Q: What does PET-MAD-S 1.6 (machine-learned potential) give for BaSbAs (P2_1/m) (remark: without LO-TO splitting)?
A: The highest zone-center phonon is 203 cm-1.